Calculated properties

Calculations on In2GaPAs2 in Imm2 with MACE-MPA-0 (machine-learned potential) yield an elastic Debye temperature of 256.5 K.
With Stillinger-Weber (force field), we obtain for Hg₂ZnTe₃ in Imm2, no. 44 a volume of 31.8 Å³/atom.